crystal	space group	system	method	theoretical bandgap [eV]
KAgF3	Pnma	(1 0 0) surface plane, thickness t = 9.2 Å	HISS	0.00